Computed values

r2SCAN run on AuCu3-type In3U finished: shear modulus G = 43.8 GPa, Young's modulus = 108 GPa
r²SCAN+U+rVV10 run on Mo2Rb3NBr6 [I4/mmm] finished: volumetric mass density = 4.07 g/cm3, formation energy with respect to competing phases = 167 meV/atom, DOS at the Fermi level = 0.06 per eV per atom
PBE run on RbCa2IO6 [P-31m] finished: volume = 21.2 A^3/atom
r2SCAN run on CrLiGe2O6 [C2/c] finished: volumetric mass density = 4.73 g/cm3, formation energy with respect to competing phases = 30 meV/atom, cohesive energy per atom = 5.04 eV atom⁻¹